ferroelectric orthorhombic HfO2, H–Ta defect pair (H_i–Ta_Hf), charge -3, spin 1/2, about C1 symmetry, nucleus: O with 3 Hf at 2.10 to 2.24 Å and 1 Ta at 2.33 Å, 2.33 Å from the atom with the most spin
functional: hybrid DFT (HSE06)
remark: the electron may be partly the host's own; the sign means little, as η is near 1
e²qQ/h for ¹⁷O: -1.19 MHz
η: 0.96

α-Al2O3 [R-3c], C on Al's site next to Hf on Al's site, charge +1, spin 1/2, about C3 symmetry, nucleus: O with 1 C at 1.39 Å and 3 Al at 1.96 to 2.21 Å, 1.39 Å from the atom with the most spin, mean of 3 alike
functional: r2SCAN on HSE06 geometries
remark: this charge is never the stable one
e²qQ/h for ¹⁷O: -9.24 MHz
spin density integrated over the atom's Voronoi cell: 0.061 electrons